At the rev-vdW-DF2//r2SCAN+rVV10 level, the reaction Ga (second layer) + Si (top layer) → Ga (top layer) + Si (second layer) (direct exchange between the top two layers; the two bonded atoms swap places directly, with no adatom or vacancy to help) on clean Si(001)-2×1 with +3.0% in-plane biaxial strain (2.51 nm² slab cell) (remark: not checked against measurements; a bare dimer is flat rather than buckled in some state; on this stretched face a flat dimer may be lower; other bonds change too) shows a reaction energy (negative = exothermic) of -0.48 eV.

At the RPBE//rev-vdW-DF2 level, the reaction HCOOH* → COOH* + H* on Ru(0001) precovered with 1.9 (EtCp) per nm² (1.59 nm² cell) (remark: not checked against measurements) shows a ΔrE for separately adsorbed species of -0.50 eV.

At the r2SCAN+rVV10//rev-vdW-DF2 level, breakdown of BH2OH already adsorbed on molybdenum (110) into BH2* and OH* (remark: not checked against measurements) shows a ΔrE for separately adsorbed species of -0.38 eV.

At the RPBE//rev-vdW-DF2 level, the reaction SiHBr2* → SiHBr* + Br* on Si-terminated TaSi2(10-12) (remark: not checked against measurements; the surface itself rearranges) shows a ΔrE for separately adsorbed species of -0.60 eV.